| compound | space group | system | theory | remark | result |
|---|---|---|---|---|---|
| Si-N bond-breaking reaction in wet etching of silicon nitride (modeled as a Si(NHSiH3)(OH)2-NHSiH3 cluster) by aqueous OH⁻ with N(CH3)4⁺ | - | associative reaction path, 1 M etchant as a preformed complex, 3 added explicit waters | ωB97M-V/C-PCM//B3LYP-D4 | this method missed its lab check; the change with temperature is unreliable; ωB97M-V's Si-N barriers are far below those from measured etch rates | log10 of the Eyring rate per bond in s⁻¹ (80 °C, 1 mol/L of preassociated etchant) 3.8 |
| α-Al2O3 | R-3c, #167 | defect pair of Ga at the Al position and Ga at the Al position, charge -1, spin 1/2, about C1 symmetry, nucleus: Al with 6 O at 1.80 to 1.99 Å, 3.72 Å from the atom with the most spin | DD-PBE0 on HSE06 geometries | this charge is never the stable one | quadrupole coupling eQVzz/h of ²⁷Al -5.09 MHz; net spin on the atom (in its Voronoi cell) 0.003 electrons |
| P vacancy near the interface of HfO2 on InP(001) with In surface termination | - | interface 1 (HfO2 on the upper cation-terminated (001) face of InP), 8.0 Å into InP, bonded to 4 In | TASK | one site in one model; shallow levels aren't counted | stable charge with the Fermi level at the VBM of InP 1 e; stable charge with the Fermi level at the CBM of InP -1 e |
| hexagonal GaN | - | defect pair of F at the N position and a H interstitial, total spin moment of 0 μB in the +3 charge state and 1 μB in the +2 charge state | DD-r2SCAN | one charge is never the lowest (negative U); the pair isn't bound at some charges | mass-weighted displacement ΔQ between the charge states (+3/+2) 3.49 amu^½ Å; largest displacement of an atom between the charge states (+3/+2) 0.66 Å |
| oxygen-doped AlP (F-43m) with a dopant concentration of 7.6×10²⁰ atoms/cm³ (3.12% of the phosphorus replaced) | - | periodic impurity array (q = 0), undoped r2SCAN latt. params., site sym. 3m, w/o SOC | HSE06 on r2SCAN geometries | not checked against measurements | shift of the valence band edge on doping (aligned at the host's cores) -0.027 eV; spectral weight kept by the valence band edge 91 %; share of the valence band edge on O 0.5 %; spin splitting of the valence band edge (minority minus majority) 0.010 eV; shift of the conduction band edge on doping (aligned at the host's cores) 0.030 eV; spectral weight kept by the conduction band edge 86 % |
| pre-reaction complex of the gas-phase protolysis Ga(CH3O)F2 + CH3OH → Ga(CH3O)2F + HF | - | total electron spin 0 | ωB97M-V//ωB97X-D3(BJ) | not checked against measurements | enthalpy at 298 K relative to the separated reactants -103.8 kJ/mol |
| amorphous Al2O3 on an amorphous InGaZnO4 substrate | - | Al atom (bonded to 5 O at 1.72 to 1.95 Å; 2.5 Å from the defect's centre; 3.3 Å into the amorphous Al2O3 from the interface) at an O vacancy with added S (charge +4; 5.3 Å into the amorphous Al2O3 from the interface) in a stack | r2SCAN ΔSCF on HSE06 geometries | atoms' shifts narrowly missed their lab check; one small model of the interface; includes a wider rearrangement of the stack; atoms move off their sites; the frozen core made Al's shifts 12% off in test molecules | core-level Al 2p binding-energy shift (relative to the mean line inside the amorphous Al2O3 without the defect) 2.12 eV |
| Cu | Fm-3m, #225 | free-standing (111) slab, 3.1 nm thick,, 15 layers of atoms, upper face decorated with ordered oxygen adatoms (9 nm⁻²), J ∥ [10-1], T = 300 K | r2SCAN | not checked against measurements; magnetic here, unlike the bulk, perhaps spuriously; functionals differ widely on its moments | ballistic conductance per width (Fermi level shifted by -0.2 eV) 33.2 G₀/nm; ballistic conductance per width (Fermi level shifted by -0.1 eV) 33.1 G₀/nm; ballistic conductance per width (Fermi level shifted by +0.1 eV) 33.4 G₀/nm; ballistic conductance per width (Fermi level shifted by +0.2 eV) 32.2 G₀/nm |
| amorphous In2O3 | - | In atom (bonded to 5 O; 3.11 Å from the defect) at interstitial H (charge -1; as a hydroxyl; nearest metals In at 2.3 Å, In at 2.7 Å, In at 2.7 Å, In at 2.8 Å and In at 3.1 Å) | HSE06 on r2SCAN geometries | such values missed their lab check, which had only other elements; a learned potential made the glass; it may ionize in a larger cell; metals trap two of the electrons, and in HSE06 such forms are almost never as stable as charge +1; includes a lasting rearrangement of the glass | quadrupole coupling C_Q of ¹¹⁵In 116 MHz |
| a single Ag adatom on monolayer WS2 under 3% of biaxial tension | - | - | r2SCAN+rVV10 | this method missed its lab check on metal adatoms | adsorption energy from the free atom (negative if bound) -0.723 eV |
| gaseous GeH2(AsH3) | - | name: (arsine)dihydridogermanium | binary-encounter-Bethe (BEB) theory on G0W0 levels//ωB97X-D3(BJ) | not checked against measurements | electron energy at the peak of the ionization cross section 53 eV |
| reaction Sc(Me-amd)3(g) + SiH2Cl2(g) → ScSi(s) + 3 CH3NC(CH3)NCH2(g) + 3/2 H2(g) + 2 HCl(g) | - | Me-amd: N,N'-dimethylacetamidinate | RPBE//rev-vdW-DF2 | this method missed its lab check, putting depositions too far uphill | electronic reaction energy 7.23 eV; reaction free energy with each gas at 1 bar (200 °C) 3.66 eV; reaction free energy with each gas at 1 bar (300 °C) 3.03 eV; reaction free energy with each gas at 1 bar (400 °C) 2.40 eV |
| fluorinated MgO(111) (13.1 nm⁻² bridging F) after adsorption of 8.7 nm⁻² HF | - | reaction HF(g) → HF(surface, split or whole), surface area of 0.92 nm² per cell | rev-vdW-DF2//r2SCAN+rVV10 | not checked against measurements; a rebuilt layer, which a real surface needn't reach | mean reaction energy (from zero up to this coverage) -1.23 eV; mean reaction energy (from 6.6 per nm² up to this coverage) -1.36 eV |
| unimolecular decomposition ScCl2(NiPr2)⁻ → NiPr2 + ScCl2⁻ in vacuum | - | - | ωB97M-V//ωB97X-D3(BJ) | not checked against measurements | dissociation energy at 0 K 3.39 eV |
| cubic CaF2 | - | Bi at the Ca position, Δμi = 0 for all elements, relative to the elemental phases | HSE06 | not checked against measurements | formation energy with Fermi level at valence band top (charge -2) 22.72 eV; formation energy with Fermi level at valence band top (charge -3) 30.83 eV |
| reaction SiH4* → SiH3* + H* on Si-terminated CoSi2(111) precovered with 4.0 (Cp) per nm² | - | in-plane cell area 1.49 nm² | rev-vdW-DF2 | the layer has a lower arrangement that the search missed; the barrier may be too high, as the path starts above the reactants' lowest state; the saddle has no imaginary mode on a rigid slab; the layer rearranges into a higher form than its reference, and a lower one may exist; DFT didn't follow the whole path | Si-H distance in the transition state (breaking bond) 1.56 Å; net Bader charge on the adsorbate in the transition state 0.00 e; zero-point correction to the forward barrier -0.02 eV |
| amorphous Ga2O3 | - | O atom (neighbours Ga at 1.85 Å (which has 5 O), Ga at 1.90 Å (5 O), Ga at 1.94 Å (4 O); 2.62 Å from the defect) at interstitial H (charge -1; as H on metal; nearest metals Ga at 1.7 Å, Ga at 1.8 Å, Ga at 2.6 Å, Ga at 2.9 Å and Ga at 3.2 Å) | LAK on r2SCAN geometries | such values missed their lab check; a learned potential made the glass; usually not the lowest form at this charge | quadrupole coupling C_Q of ¹⁷O 4.70 MHz; field-gradient asymmetry η 0.64 |
| bare Ru(0001) | - | band of the skeletal bend at O bonded to Al, C and Ru (mixed with the rock of CH3 bonded to C; the higher in wavenumber of 2 such; one mode per cell) at the reacting site after the step AlMe2(OiPr) → AlMe(OiPr)* + Me*, 1.0 nm² cell | r2SCAN+rVV10 | not checked against measurements; the product may have lower forms | infrared intensity (per cell, field normal to the surface) 2.0 km/mol |
| reaction Co(iPr-amd)2(g) + CH3CH(CH3)OH(g) → Co(s) + 2 HiPr-amd(g) + CH3C(CH3)O(g) | - | HiPr-amd: N,N'-diisopropylacetamidine, iPr-amd: N,N'-diisopropylacetamidinate | rev-vdW-DF2 | this method missed its lab check, putting depositions too far uphill | electronic reaction energy -1.14 eV; reaction free energy with each gas at 1 bar (200 °C) -2.23 eV; reaction free energy with each gas at 1 bar (300 °C) -2.44 eV; reaction free energy with each gas at 1 bar (400 °C) -2.65 eV |
| the first intermediate in the aqueous cleavage of the Si-O bond of SiF-O at a corner of the prism Si6O9, on the edge between its two triangles, whose other corners bear H (a cluster model of SiO2) by F⁻ | - | 3 further explicit waters, etchant at 1 mol/L, associative path; at this point: adduct | ωB97M-V/SMD//B3LYP-D4 | - | Si-O Wiberg bond order (bond to the leaving group) 0.64; intrinsic atomic orbital charge on the central Si 1.96 e; intrinsic atomic orbital charge on the leaving O -1.01 e |
| wurtzite AlN | - | Tc at the Al position, charge -2, spin 2, about Cs symmetry, nucleus: N with 3 Al at 1.81 to 1.82 Å and 1 Tc at 2.28 Å, 2.28 Å from the atom with the most spin, mean of 2 alike | DD-PBE0 on HSE06 geometries | - | isotropic ¹⁴N hyperfine coupling a 3.41 MHz; axial ¹⁴N hyperfine coupling b (A∥ = a + 2b) -0.40 MHz; quadrupole coupling eQVzz/h of ¹⁴N -0.49 MHz; net spin on the atom (in its Voronoi cell) 0.102 electrons |
| surface AlH(CH3)2 splitting into AlH(CH3) and CH3, all adsorbed, on Al/Ni-terminated NiAl(110) precovered with 2.4 acac per nm² | - | 1.64 nm² cell, acac: acetylacetonate | optB88-vdW//rev-vdW-DF2 | this method puts whole depositions too far uphill; an adsorbed state may be short-lived | reaction energy (each species adsorbed separately) -0.27 eV |
| polar Pca2₁ phase of Hf0.5Zr0.5O2 with 3.12 cat.% Y and H on 1.56% of anion sites | - | stress-free, one SQS (Zr16Hf15YO63H), homogeneous switching, polar layers become spacers and spacers become polar | r2SCAN | the same calculation in r2SCAN+rVV10 missed its lab check; another path to the same state is lower; real films switch at far lower fields | intrinsic coercive field from the path's steepest slope (forward) 14.2 MV/cm; intrinsic coercive field from the path's steepest slope (backward) 12.4 MV/cm |
| gas-phase reaction CuCp(PMe3) → CuCp + PMe3 | - | - | a collision-limit estimate on ωB97M-V//PBE0-D3(BJ) | not checked against measurements; unsure, as CCSD(T) disagrees | log10 of an upper bound on the high-pressure rate constant in s⁻¹ (200 °C) -5.2; log10 of an upper bound on the high-pressure rate constant in s⁻¹ (300 °C) -1.2; log10 of an upper bound on the high-pressure rate constant in s⁻¹ (400 °C) 1.6 |
| barium-doped Hf0.25Zr0.75O2, monoclinic P21/c polymorph, 3.12% cation-site substitution, 1.56% of O sites vacant as compensation | - | fully relaxed, single Zr24Hf7BaO63 SQS | HSE06 | not checked against measurements | calculated band gap (counting any defect levels) 5.33 eV |
| exposed (100) plane of delta-phase ZnCl2 | - | reaction Zn* + 2 Cl* + 2 H(Me2amd)(g) → Zn vacancy + Zn(Me2amd)2(g) + 2 HCl(g) (Me2amd = N,N'-dimethylacetamidinate) at a top Zn atom (originally bonded to 4 Cl), surface area of 1.82 nm² per cell | rev-vdW-DF2//r2SCAN+rVV10 | r2SCAN+rVV10 missed its lab check on which materials etch | overall reaction energy per atom removed 3.49 eV |
| the aqueous cleavage of the Si-O bond of Si(OSiH3)F2-OSiH3 (a cluster model of SiO2) by OH⁻ | - | 6 further explicit waters, etchant at 1 mol/L, associative path | ωB97M-V/SMD//B3LYP-D4 | this method missed its lab check | Gibbs energy of the reactant complex relative to the separated reactants (25 °C) 30.0 kJ/mol; Gibbs energy of the first transition state relative to the separated reactants (Si-O forms and H transfer, 25 °C) 37.9 kJ/mol; Gibbs energy of the first intermediate relative to the separated reactants (adduct, 25 °C) -55.7 kJ/mol; Gibbs energy of the second transition state relative to the separated reactants (Si-O forms, 25 °C) -15.6 kJ/mol; Gibbs energy of the second intermediate relative to the separated reactants (adduct, 25 °C) -21.7 kJ/mol; Gibbs energy of the third transition state relative to the separated reactants (2 H transfers, 25 °C) 12.6 kJ/mol |
| Al(C2H5)3 adsorbed on Al-terminated θ-CuAl2(001) precovered with 2.2 hfac per nm² | - | 1.83 nm² cell, hfac: hexafluoroacetylacetonate | r2SCAN+rVV10//rev-vdW-DF2 | the same calculation in rev-vdW-DF2 missed its lab check on clean surfaces; the layer rearranges into a lower form than its reference; the search may have missed a lower arrangement of the layer | adsorption energy (negative if bound) -0.76 eV |
| oxygen interstitial near the heterointerface of an amorphous ZrO2 film on amorphous Al2O3 | - | z = 0.9 Å into a-Al2O3 (z = 0 at interface 1), bonding neighbors: q = +2, 2 Al + 1 Zr, and q = -2, 3 Al | HSE06 | one site in one model; its depth differs with its charge | net spin moment (charge state -1) 1 μB; length of the O atom's shortest bond, to Al (charge state -1) 1.817 Å; intrinsic atomic orbital (IAO) charge of the O atom (charge state -1) -0.91 e; largest Hirshfeld spin of one atom, on O (charge state -1) 0.60 μB |
| a-InZnO (In:Zn = 1:3) | - | In atom (bonded to 5 O; 3.69 Å from the defect) (the lower in shift of 2 such) at an O vacancy with one H 3.9 Å away (charge -1; as H on metal; the missing O was bonded to 1 In and 3 Zn; the metals nearest to the vacant site are Zn at 1.5 Å, Zn at 1.7 Å, Zn at 1.8 Å, Zn at 2.6 Å and Zn at 2.9 Å) | r2SCAN | not checked against measurements; a learned potential made the glass; metals trap two of the electrons, and in HSE06 such forms are almost never as stable as charge +1; without the cell's charged background, about 0.2 eV higher per unit of positive charge; with the core hole its sign may differ | initial-state In 1s binding-energy shift (relative to its element's mean in the defect-free film) -0.32 eV; initial-state In 1s binding-energy shift (relative to the same atom without the defect) 0.11 eV |
| the reactant complex of the gas-phase ligand exchange MoHCp(CO)3 + AlCl3 → MoHCl(CO)3 + AlCpCl2 | - | singlet | ωB97X-D3(BJ) | - | Mo-C distance (bond that the reaction breaks) 2.28 Å; Mo-C Mayer bond order (bond that the reaction breaks) 2.27; Al-Cl distance (bond that the reaction breaks) 2.11 Å; Al-Cl Mayer bond order (bond that the reaction breaks) 1.10; Mo-Cl distance (bond that the reaction forms) 3.96 Å; Mo-Cl Mayer bond order (bond that the reaction forms) 0.02 |
| reaction Ti(N(CH3)2)3(Cp)* → Ti(CH3NCH2)(N(CH3)2)2(Cp)* + H* on Si-terminated C54-TiSi2(111) precovered with 8.8 Cl per nm² | - | in-plane cell area 1.82 nm² | optB88-vdW//rev-vdW-DF2 | the same calculation in rev-vdW-DF2 missed its lab check on clean surfaces' barriers; the surface itself rearranges; counts from the reactant's rearranged layer; may include a further rebuilding of the surface; only an estimate, as no saddle converged; it binds differently on the clean surface | energy of the transition state less that on the clean surface, both relative to the gas -0.42 eV |